F-terminated m-ZrO2(-111) (18.0 F nm⁻²), reaction Zr* + F* + CH4(g) → Zr(CH3)* + HF(g) at a top Zr atom (originally bonded to 6 F; already out on the surface, 6.4 Å from its lattice site), in a rebuilt form of the surface, 1.33 nm² cell by ωB97M-V//r²SCAN+rVV10 (remark: not checked against measurements; includes a rearrangement of the surface; the surface has many rebuilt forms, and lower ones may exist; the surface is metastable, as it has a lower form) -> reaction energy ΔE for taking up the ligand 2.34 eV